DFT results

natrochalcite-type NaH$_{3}$Co$_{2}$Mo$_{2}$O$_{10}$, fluorine dopant on an oxygen site (next to 1 Mo), on 1 of 20 sublattice sites | DFT (r2SCAN) | total spin magnetic moment of the cell 11 μB | highest spin magnetic moment among all atomic sites 2.606 μB